DFT results

| Crystal | Space group | Theory | Result |
|---|---|---|---|
| NaCa3CeV3O13 | P-1, no. 2 | r²SCAN+U | density 3.80 g/cm³; energy above competing phases 21 meV/atom |
| V17S32 | C2/m, no. 12 | DFT (PBEsol) | shear modulus 40 GPa; Young's modulus 95 GPa |